the gas-phase reaction GeH3Br → GeH2Br + H was studied in a collision-limit estimate on PBE0-D3(BJ) (remark: not checked against measurements), where its log10 of an upper bound on the high-pressure rate constant in s⁻¹ at 200 °C equals -19.2, its log10 of an upper bound on the high-pressure rate constant in s⁻¹ at 300 °C equals -12.9 and its log10 of an upper bound on the high-pressure rate constant in s⁻¹ at 400 °C equals -8.4.